First-principles data

We ran SOGGA on Al2Co2CuHfIr2 in P-4m2 and found that its average DOS within approximately ±0.2 eV of the Fermi level is 0.383 states/eV per atom.
When Al3As5Ga4P2 in Imm2 (at 3 GPa) is calculated with HSE06 hybrid DFT, the maximum distance from P to its first-shell neighbors is 2.366 Å and the relative volume change is -3.438 %.
When MnC18N5H16O4 in P-1 (+3% uniaxial strain along [001]) is calculated with r2SCAN+rVV10, the unit-cell edge length a is 6.156 Å, the b lattice parameter is 6.494 Å, the lattice constant c is 12.10 Å, the crystallographic density Dx is 1.664 g/cm³, the ⟨dNN⟩ is 1.176 Å and the minimum first-shell coordination distance d_min of O is 1.310 Å.
We ran DD-r2SCANH on Ag3CuS2 in I41/a (-1.6% biaxial strain in the (001) plane) (remark: doubtful) and found that its imaginary part of the refractive index at 589 nm is 0.177.
We ran r2SCAN meta-GGA on AlB2-type CrB2 in P6/mmm (+1.5% biaxial strain in the (0001) plane) (remark: doubtful) and found that its elastic strain energy is 7.173 meV atom⁻¹ and its mean in-plane stress σ∥ (positive = tensile) is 9.841 GPa.
When Nb3W2 in C2/m is calculated with BEEF-vdW, the average DOS within approximately ±0.2 eV of the Fermi level is 0.832 states/eV per atom.
When CaLa2Zn6 in P6/mmm is calculated with MACE-MPA-0 (machine-learned potential), the volume per atom is 23.0 Å³ per atom.
We ran HSE06+D3(BJ) on GaIn7S4Se4 in P3m1 (+3% biaxial strain in the (0001) plane, other dimensions held) and found that its computed smallest direct gap is 0.995 eV.
We ran r2SCAN meta-GGA on Ca5Ga2P4 in Cmce (at 8 GPa) and found that its unit-cell edge length a is 5.428 Å, its b lattice parameter is 11.91 Å, its lattice constant c is 15.72 Å, its crystallographic density Dx is 3.032 g/cm³, its ⟨dNN⟩ is 2.520 Å and its minimum first-shell coordination distance d_min of P is 2.376 Å.
We ran HSE06 hybrid DFT on Ag2Cu2EuGe4Na in C222 and found that its average DOS within approximately ±0.2 eV of the Fermi level is 0.326 states/eV per atom and its maximum atom-resolved spin moment is 6.907 μB.
When Cs2H6MnNa in P-3m1 is calculated with GGA-PBEsol (remark: without LO-TO splitting), the highest optical phonon frequency at Γ is 1565 cm-1.
When GaIn2Mg in I-4m2 is calculated with DFT-LDA, the volume per atom is 21.7 Å³ per atom.
We ran r2SCAN+D3(BJ) on PtS6V2 in C2/m (-1% uniaxial strain along [010]) and found that its volume per atom is 17.3 Å³ per atom.
We ran GGA-PBEsol on CSc3Zn in Cmcm and found that its lowest optical phonon frequency at Γ (imaginary shown as negative) is 90.72 cm-1.
We ran r2SCAN meta-GGA on Fe2Mn5Pt3 in P4/mmm (on the lattice of Mn5Fe2Ni3) and found that its average DOS within approximately ±0.2 eV of the Fermi level is 0.491 states/eV per atom, its spin polarisation near the Fermi level is 62.06 % and its maximum atom-resolved spin moment is 3.854 μB.
When CrRaS2 in P4/nmm (spins alternating (100) planes) is calculated with SCAN, the computed VBM–CBM gap is 0.49 eV.
When HfIn5N6 in C2/m is calculated with r2SCAN meta-GGA, the computed VBM–CBM gap is 0.00 eV.
We ran rVV10 on C6H9N3S2 in P21 (+1.2% biaxial strain in the (001) plane) and found that its CBM effective mass is 1.95 m0.
When AuCaGa in Pnma (+3.6% shear strain between [001] and [100]) is calculated with r2SCAN meta-GGA, the ⟨dNN⟩ is 2.780 Å, the minimum first-shell coordination distance d_min of Ca is 3.042 Å and the maximum distance from Ca to its first-shell neighbors is 3.834 Å.
We ran GGA-PBEsol on CaCoFeGeSi in P4mm and found that its enthalpy of formation is -0.52 eV atom⁻¹.
We ran r2SCAN meta-GGA on Ag3Au3CoIn5 in P3m1 (remark: doubtful: the run may have ended in a false, metastable or unconverged electronic or spin state) and found that its enthalpy of formation is 0.04 eV atom⁻¹.
When AlB4N5 in I-4m2 (-1% biaxial strain in the (100) plane) is calculated with RS-DDH, the computed VBM–CBM gap is 5.28 eV.
We ran HSE06 hybrid DFT on Lu3ZrRu4 in C2/m and found that its average DOS within approximately ±0.4 eV of the Fermi level is 0.452 states/eV per atom.
We ran TPSS on Ba3O4Pb in Cmmm and found that its mh* (harmonic average over directions) is 0.718 m0.
When rhodium pernitride (RhN2) in Pnnm (+1.6% uniaxial strain along [010]) is calculated with r2SCAN-L, the computed VBM–CBM gap is 0.00 eV.
When Ag4La3Pd4 in Immm (on the lattice of La3Pd4Zn4) is calculated with GGA-PBEsol, the average DOS within approximately ±0.4 eV of the Fermi level is 0.470 states/eV per atom, the VRH shear modulus G is 22.75 GPa, the Young's modulus E in the Hill approximation is 64.51 GPa, the Hill-averaged Poisson ratio is 0.418, the aggregate compressional wave velocity VP is 4.069 km s⁻¹ and the shear sound speed (polycrystalline) is 1.531 km s⁻¹.
When rhombohedral double perovskite Ba2BiO6Sb is calculated with G0W0+BSE, the reflectance at 589 nm is 15.63 % and the index of refraction at 589 nm is 2.308.
When C6H2Br2N2O in P212121 (at 2 GPa) is calculated with r2SCAN+rVV10, the computed VBM–CBM gap is 2.00 eV.
We ran evGW@r2SCAN on KLiZn3O4 in Cm and found that its computed VBM–CBM gap is 4.46 eV.
We ran PET-OMat-S (machine-learned potential) on AlMg2Pt in P63/mmc and found that its K0 is 90 GPa.
When Pt5Ti2Al7 in Cmmm (on the lattice of Pt5Cu2Al7) is calculated with r2SCAN meta-GGA, the average DOS within approximately ±0.4 eV of the Fermi level is 0.520 states/eV per atom.
When CuFe4Sc5 in P4/mmm is calculated with r2SCAN meta-GGA, the computed VBM–CBM gap is 0.00 eV.